DFT results

Calculations on Pd4Cu3As in I4/mmm with mBEEF yield a density of states within about 0.4 eV of the Fermi level of 0.410 states/eV per atom.